Simulation summary

| compound | space group | theory | remark | result | lab value |
|---|---|---|---|---|---|
| In4SnTe7 | Pmn21 | r²SCAN+rVV10 | - | κ_lat along the a axis at room temperature from the phonon Boltzmann equation in r2SCAN 0.42 W/mK; component of the lattice thermal conductivity tensor along b at room temperature (DFT-r2SCAN, BTE) 0.46 W/mK; lattice thermal conductivity κL in the c direction at room temperature from the phonon BTE with the r2SCAN functional 0.73 W/mK; Λ at κ_cum/κL = 0.5 (r2SCAN phonon BTE, 300 K) 16.4 nm; mean κ_lat at room temperature with no phonon–isotope scattering (r2SCAN phonon BTE) 0.54 W/mK; 4ph scattering rate Γ_4ph normalised by the total rate for heat-carrying modes at room temperature (BTE with r2SCAN force constants) 25.0 % | - |
| PtHf₆C₄ | Cmcm | r2SCAN | without scattering by electrons; metallic, and in good metals electrons carry most of the heat; the lattice part leaves out scattering by electrons, so may be too high | κ_lat along the a axis at room temperature from the phonon Boltzmann equation in r2SCAN 20.44 W/mK; component of the lattice thermal conductivity tensor along b at room temperature (DFT-r2SCAN, BTE) 12.73 W/mK; lattice thermal conductivity κL in the c direction at room temperature from the phonon BTE with the r2SCAN functional 8.40 W/mK; mean κ_lat at room temperature with no phonon–isotope scattering (r2SCAN phonon BTE) 14.58 W/mK; largest eigenvalue of κ_lat (r2SCAN, phonon BTE, T = 300 K) 20.44 W/mK | - |
| ZnBa₂TeO₆ | Fm3̄m | r2SCAN | - | κ_lat along the a axis at room temperature from the phonon Boltzmann equation in r2SCAN 4.45 W/mK; component of the lattice thermal conductivity tensor along b at room temperature (DFT-r2SCAN, BTE) 4.45 W/mK; lattice thermal conductivity κL in the c direction at room temperature from the phonon BTE with the r2SCAN functional 4.45 W/mK; Λ at κ_cum/κL = 0.5 (r2SCAN phonon BTE, 300 K) 15.8 nm; mean κ_lat at room temperature with no phonon–isotope scattering (r2SCAN phonon BTE) 4.49 W/mK; 4ph scattering rate Γ_4ph normalised by the total rate for heat-carrying modes at room temperature (BTE with r2SCAN force constants) 13.1 % | - |
| ZnCa₂O₃ | Cmc2₁ | r2SCAN | - | κ_lat along the a axis at room temperature from the phonon Boltzmann equation in r2SCAN 7.82 W/mK; component of the lattice thermal conductivity tensor along b at room temperature (DFT-r2SCAN, BTE) 8.87 W/mK; lattice thermal conductivity κL in the c direction at room temperature from the phonon BTE with the r2SCAN functional 17.74 W/mK; Λ at κ_cum/κL = 0.5 (r2SCAN phonon BTE, 300 K) 36.5 nm; mean κ_lat at room temperature with no phonon–isotope scattering (r2SCAN phonon BTE) 11.68 W/mK; 4ph scattering rate Γ_4ph normalised by the total rate for heat-carrying modes at room temperature (BTE with r2SCAN force constants) 5.0 % | - |
| perovskite TmLaO₃ | - | r2SCAN | - | κ_lat along the a axis at room temperature from the phonon Boltzmann equation in r2SCAN 2.77 W/mK; component of the lattice thermal conductivity tensor along b at room temperature (DFT-r2SCAN, BTE) 2.78 W/mK; lattice thermal conductivity κL in the c direction at room temperature from the phonon BTE with the r2SCAN functional 2.76 W/mK; Λ at κ_cum/κL = 0.5 (r2SCAN phonon BTE, 300 K) 38.1 nm; mean κ_lat at room temperature with no phonon–isotope scattering (r2SCAN phonon BTE) 2.77 W/mK; 4ph scattering rate Γ_4ph normalised by the total rate for heat-carrying modes at room temperature (BTE with r2SCAN force constants) 18.9 % | - |
| Zn₂CdTe₃ | Cc | r²SCAN+rVV10 | - | κ_lat along the a axis at room temperature from the phonon Boltzmann equation in r2SCAN 6.18 W/mK; component of the lattice thermal conductivity tensor along b at room temperature (DFT-r2SCAN, BTE) 5.47 W/mK; lattice thermal conductivity κL in the c direction at room temperature from the phonon BTE with the r2SCAN functional 5.96 W/mK; Λ at κ_cum/κL = 0.5 (r2SCAN phonon BTE, 300 K) 184.1 nm; mean κ_lat at room temperature with no phonon–isotope scattering (r2SCAN phonon BTE) 5.97 W/mK; 4ph scattering rate Γ_4ph normalised by the total rate for heat-carrying modes at room temperature (BTE with r2SCAN force constants) 17.7 % | - |
| Mg2ZnTe3 | Cc | r2SCAN | - | κ_lat along the a axis at room temperature from the phonon Boltzmann equation in r2SCAN 11.11 W/mK; component of the lattice thermal conductivity tensor along b at room temperature (DFT-r2SCAN, BTE) 10.25 W/mK; lattice thermal conductivity κL in the c direction at room temperature from the phonon BTE with the r2SCAN functional 11.17 W/mK; Λ at κ_cum/κL = 0.5 (r2SCAN phonon BTE, 300 K) 265.7 nm; mean κ_lat at room temperature with no phonon–isotope scattering (r2SCAN phonon BTE) 11.08 W/mK; 4ph scattering rate Γ_4ph normalised by the total rate for heat-carrying modes at room temperature (BTE with r2SCAN force constants) 16.0 % | - |
| CaTi2SnO6 | Amm2 | r2SCAN | - | κ_lat along the a axis at room temperature from the phonon Boltzmann equation in r2SCAN 6.79 W/mK; component of the lattice thermal conductivity tensor along b at room temperature (DFT-r2SCAN, BTE) 5.47 W/mK; lattice thermal conductivity κL in the c direction at room temperature from the phonon BTE with the r2SCAN functional 3.36 W/mK; Λ at κ_cum/κL = 0.5 (r2SCAN phonon BTE, 300 K) 21.3 nm; mean κ_lat at room temperature with no phonon–isotope scattering (r2SCAN phonon BTE) 5.25 W/mK; 4ph scattering rate Γ_4ph normalised by the total rate for heat-carrying modes at room temperature (BTE with r2SCAN force constants) 5.4 % | - |
| V₂Ca₂O₇ | P1̄ | r2SCAN | - | κ_lat along the a axis at room temperature from the phonon Boltzmann equation in r2SCAN 2.78 W/mK; component of the lattice thermal conductivity tensor along b at room temperature (DFT-r2SCAN, BTE) 2.29 W/mK; lattice thermal conductivity κL in the c direction at room temperature from the phonon BTE with the r2SCAN functional 2.13 W/mK; Λ at κ_cum/κL = 0.5 (r2SCAN phonon BTE, 300 K) 8.6 nm; mean κ_lat at room temperature with no phonon–isotope scattering (r2SCAN phonon BTE) 2.46 W/mK; 4ph scattering rate Γ_4ph normalised by the total rate for heat-carrying modes at room temperature (BTE with r2SCAN force constants) 12.0 % | - |
| BaTe₃ | P4̄2₁m | r²SCAN+rVV10 | - | κ_lat along the a axis at room temperature from the phonon Boltzmann equation in r2SCAN 0.77 W/mK; component of the lattice thermal conductivity tensor along b at room temperature (DFT-r2SCAN, BTE) 0.77 W/mK; lattice thermal conductivity κL in the c direction at room temperature from the phonon BTE with the r2SCAN functional 0.96 W/mK; Λ at κ_cum/κL = 0.5 (r2SCAN phonon BTE, 300 K) 8.1 nm; mean κ_lat at room temperature with no phonon–isotope scattering (r2SCAN phonon BTE) 0.84 W/mK; 4ph scattering rate Γ_4ph normalised by the total rate for heat-carrying modes at room temperature (BTE with r2SCAN force constants) 9.4 % | - |
| Zn₄CsP₃ | P4/mmm | r²SCAN+rVV10 | - | κ_lat along the a axis at room temperature from the phonon Boltzmann equation in r2SCAN 3.01 W/mK; component of the lattice thermal conductivity tensor along b at room temperature (DFT-r2SCAN, BTE) 3.01 W/mK; lattice thermal conductivity κL in the c direction at room temperature from the phonon BTE with the r2SCAN functional 1.29 W/mK; Λ at κ_cum/κL = 0.5 (r2SCAN phonon BTE, 300 K) 15.8 nm; mean κ_lat at room temperature with no phonon–isotope scattering (r2SCAN phonon BTE) 2.46 W/mK; 4ph scattering rate Γ_4ph normalised by the total rate for heat-carrying modes at room temperature (BTE with r2SCAN force constants) 13.6 % | - |
| chalcopyrite CdSnP2 | I-42d | r²SCAN+rVV10 | - | κ_lat along the a axis at room temperature from the phonon Boltzmann equation in r2SCAN 16.57 W/mK; component of the lattice thermal conductivity tensor along b at room temperature (DFT-r2SCAN, BTE) 16.57 W/mK; lattice thermal conductivity κL in the c direction at room temperature from the phonon BTE with the r2SCAN functional 16.92 W/mK; Λ at κ_cum/κL = 0.5 (r2SCAN phonon BTE, 300 K) 312.0 nm; mean κ_lat at room temperature with no phonon–isotope scattering (r2SCAN phonon BTE) 17.44 W/mK; Γ_4ph/Γ_total of heat-carrying phonons (r2SCAN+vdW, 300 K) 18.8 % | thermal conductivity = 14 W/(m K) (chalcopyrite, 300 K) |
| NbCuK₂Se₄ | Fddd | r2SCAN | - | κ_lat along the a axis at room temperature from the phonon Boltzmann equation in r2SCAN 0.85 W/mK; component of the lattice thermal conductivity tensor along b at room temperature (DFT-r2SCAN, BTE) 0.35 W/mK; lattice thermal conductivity κL in the c direction at room temperature from the phonon BTE with the r2SCAN functional 0.26 W/mK; Λ at κ_cum/κL = 0.5 (r2SCAN phonon BTE, 300 K) 4.4 nm; mean κ_lat at room temperature with no phonon–isotope scattering (r2SCAN phonon BTE) 0.49 W/mK; 4ph scattering rate Γ_4ph normalised by the total rate for heat-carrying modes at room temperature (BTE with r2SCAN force constants) 24.0 % | - |
| ZnCd₂MgS₄ | I4̄ | r²SCAN+rVV10 | - | κ_lat along the a axis at room temperature from the phonon Boltzmann equation in r2SCAN 8.24 W/mK; component of the lattice thermal conductivity tensor along b at room temperature (DFT-r2SCAN, BTE) 8.24 W/mK; lattice thermal conductivity κL in the c direction at room temperature from the phonon BTE with the r2SCAN functional 7.70 W/mK; Λ at κ_cum/κL = 0.5 (r2SCAN phonon BTE, 300 K) 197.0 nm; mean κ_lat at room temperature with no phonon–isotope scattering (r2SCAN phonon BTE) 8.26 W/mK; 4ph scattering rate Γ_4ph normalised by the total rate for heat-carrying modes at room temperature (BTE with r2SCAN force constants) 17.0 % | - |
| RbInTe2 | I4/mcm | r²SCAN+rVV10 | - | κ_lat along the a axis at room temperature from the phonon Boltzmann equation in r2SCAN 1.01 W/mK; component of the lattice thermal conductivity tensor along b at room temperature (DFT-r2SCAN, BTE) 1.01 W/mK; lattice thermal conductivity κL in the c direction at room temperature from the phonon BTE with the r2SCAN functional 2.35 W/mK; Λ at κ_cum/κL = 0.5 (r2SCAN phonon BTE, 300 K) 15.8 nm; mean κ_lat at room temperature with no phonon–isotope scattering (r2SCAN phonon BTE) 1.46 W/mK; 4ph scattering rate Γ_4ph normalised by the total rate for heat-carrying modes at room temperature (BTE with r2SCAN force constants) 13.0 % | - |
| ThTl₂Te₃ | C2/m | r²SCAN+rVV10 | - | κ_lat along the a axis at room temperature from the phonon Boltzmann equation in r2SCAN 0.86 W/mK; component of the lattice thermal conductivity tensor along b at room temperature (DFT-r2SCAN, BTE) 0.73 W/mK; lattice thermal conductivity κL in the c direction at room temperature from the phonon BTE with the r2SCAN functional 0.70 W/mK; Λ at κ_cum/κL = 0.5 (r2SCAN phonon BTE, 300 K) 21.1 nm; mean κ_lat at room temperature with no phonon–isotope scattering (r2SCAN phonon BTE) 0.75 W/mK; 4ph scattering rate Γ_4ph normalised by the total rate for heat-carrying modes at room temperature (BTE with r2SCAN force constants) 16.0 % | - |